DFT results

crystal & symmetry & theory & E$_f$ [eV atom⁻¹] \\
\hline
Y2ScB4N & R-3m & DFT (PBE) & -0.9 \\
SrLa$_2$Hg$_6$ & P6/mmm & r2SCAN meta-GGA & -0.6 \\